Calculated properties

Crystal	Space group	System	Functional	Remark	Result
product complex (PC) for the ligand exchange MoOCl3(g) + AlI3(g) → MoOCl2I(g) + AlClI2(g)	-	2S+1 = 2	PBE0-D3(BJ)//ωB97X-D3(BJ)	not checked against measurements	H_rel (298 K, separated reactants as zero) -135.6 kJ/mol
NH3 adsorbate on non-crystalline InGaZnO4 with an areal density of 6.9 OH groups per nm²	-	molecular adsorbate, areal density 0.86 nm⁻²	ωB97M-V//r2SCAN+rVV10	not checked against measurements; one small patch, and a learned potential made the glass; the surface is metastable, as it has a lower form	E_slab+ads − E_slab − E_ads,free -0.98 eV
benzene adsorbed on 4H-SiC(0001), with one OH on each top Si atom	-	coverage 1.02 per nm², intact	ωB97M-V//r2SCAN+rVV10	not checked against measurements; an idealized termination	E_slab+ads − E_slab − E_ads,free -0.49 eV
amorphous oxide of Ga and Zn in the atomic ratio 1:2	-	Zn atom (bonded to 4 O; 3.82 Å from the defect) at an O vacancy holding one H (charge +1; as H on metal; the missing O was bonded to 2 Ga and 1 Zn; nearest metals Ga at 1.8 Å, Zn at 1.9 Å, Zn at 2.5 Å, Ga at 3.2 Å and Zn at 3.6 Å)	LAK on r2SCAN geometries	such values missed their lab check; a learned potential made the glass; includes a lasting rearrangement of the glass	nuclear quadrupole coupling constant C_Q of ⁶⁷Zn -12.2 MHz
rock-salt magnesia	-	Mg vacancy (VMg), charge +1, spin 3/2, about C2v symmetry, nucleus: O with 5 Mg at 2.12 to 2.23 Å, 2.97 Å from the atom with the most spin	DD-PBE0 on HSE06 geometries	HSE06, which gave the structure, may spread the hole too far	isotropic hyperfine interaction with the oxygen-17 nucleus -17.2 MHz; axial component of the ¹⁷O hyperfine tensor, (A∥ − A_iso)/2 -39.6 MHz; ¹⁷O quadrupole coupling constant -15.1 MHz; spin-up minus spin-down electron count in the atom's Voronoi cell 0.808 electrons
Ga(CH3)3 on the clean W (110) face	-	coverage 0.88 per nm², reacted: split into GaCH3 (on W) and 2 × CH3 (on W), 2 Ga-C bonds opened	vdW-DF2	the same calculation in r2SCAN+rVV10 missed its lab check; other products may be lower	reaction energy for chemisorption from the gas, with reaction at the surface (negative = exothermic) -2.15 eV
SiO2/Si(001) system with nitrogen incorporation	-	Si atom (bonded to 1 H at 1.49 Å and 3 Si at 2.33 to 2.36 Å; 0.6 Å into the Si from the interface) in a stack	HSE06 ΔSCF	atoms' shifts narrowly missed their lab check; one small model of the interface; the frozen core made Si's shifts 12% too large in test molecules	Si 2p BE shift (reference: mean Si⁰ peak position inside the Si layer) 0.15 eV
anatase cell of 8 TiO2 units in which antimony replaces 1 of the titanium atoms and nitrogen replaces 1 of the oxygen atoms	-	lowest-energy configuration found, zero stress, space group Cm, ideal anatase axes with a ≤ b	LDA	not checked against measurements	lattice parameter a 3.759 angstrom; lattice parameter b 3.772 angstrom; c-axis lattice constant 9.617 angstrom; volume per formula unit 34.09 Å3
gas-phase reaction TaH2 → TaH + H	-	-	ωB97M-V//PBE0-D3(BJ)	not checked against measurements; spin-orbit coupling is treated only roughly; a ground state's spin is unsure	bond strength as the dissociation enthalpy at T = 298 K 294.0 kJ/mol; Gibbs free energy of reaction at 298 K and 1 bar 268 kJ/mol; Gibbs free energy of reaction at 500 K and 1 bar 250 kJ/mol; Gibbs free energy of reaction at 700 K and 1 bar 231 kJ/mol
56.4° [111] asymmetric tilt grain boundary (-5 9 -4)/(-18 7 11) in fcc Rh	-	-	r²SCAN	not checked against measurements; may depend on the cell's size	GBE 1.28 J m⁻²
isolated neutral Ar–Pb atom pair	-	lowest state found, impact parameter b = 0, vs. Ecm	scalar-relativistic LDA	not checked against measurements; lacks spin-orbit coupling, which matters here	distance of closest approach at 1 eV 2.276 angstrom; distance of closest approach at 3 eV 2.051 angstrom; distance of closest approach at 10 eV 1.757 angstrom; distance of closest approach at 30 eV 1.468 angstrom; distance of closest approach at 100 eV 1.148 angstrom
ionizing collision of an electron with a free RuCl3Br molecule producing RuCl3 + Br⁺ + 2e	-	-	B2GP-PLYP-D3(BJ)//ωB97X-D3(BJ)	not checked against measurements; a ground state's spin is unsure	thermochemical onset at 0 K 13.90 eV
BAs (boron monoarsenide)	No. 216	shifted antiphase boundary on (110)	HSE06 on r2SCAN geometries	not checked against measurements	planar fault energy 1542 mJ/m²
aqueous cleavage of the Si-O bond of Si(OH)3-OAl(OH)3⁻ (a cluster model of a silicate of Al) by OH⁻	-	1 M etchant, 3 more waters treated explicitly, associative channel	ωB97M-V/C-PCM//B3LYP-D4	this method missed its lab check; in ωB97M-V/SMD it lies below a neighboring minimum, so is no barrier from that side; continuum solvation is poor at so high a charge; includes the metal's uptake of water; the metal may hold too few waters; forms with a further bridge, which can be much lower, were left out	Gibbs free energy of the second transition state (H transfer) relative to the separated reactants at 25 °C 69.5 kJ/mol; Gibbs free energy of TS3 (Si-O bond cleavage) relative to the separated reactants at 25 °C 72.6 kJ/mol
the reaction Al(C2H5)3Cl* → Al(C2H5)3* + Cl* on Al-terminated Al3Ti(110)	-	-	rev-vdW-DF2	this method missed its lab check; only an estimate, as no saddle converged; a reactant or product has no intact minimum; further bonds break past the saddle	reaction barrier measured from the adsorbed reactant 0.43 eV
HfO2:Ti (6.25 cat%) in the monoclinic P21/c phase	-	epitaxially strained to the (001) plane of the polar phase at +1% biaxial strain, in its own lowest-energy orientation, single Hf30Ti2O64 SQS	r2SCAN+rVV10	-	mean qB(Ti) 2.35 e; mean qB(Hf) 2.72 e; mean qB(O) -1.35 e